First-principles data

r2SCAN on r2SCAN+rVV10 geometries predicts that a free-standing (111) slab of polar orthorhombic (Pca21) Hf0.5Zr0.5O2 with 4 cation layers (P_s along c, interleaved Hf and Zr atomic layers, H⁺(ads) on the negative surface and OH⁻(ads) on the positive, 1 each per 45 Å² cell) (remark: not checked against measurements) has a surface energy γ (mean of both faces, relative to the crystal and free H2O at 0 K) of 1.01 J m-2, a total energy referenced to the bulk monoclinic (P21/c) crystal and isolated H2O molecules at T = 0 K of 412.5 meV per cation, an energy of the uncleaved crystal above the bulk monoclinic phase (space group P21/c) of 54.6 meV per cation and an energy of reaction of the pristine film with H2O, per charge pair formed on its faces (negative if exothermic) of -2.116 eV.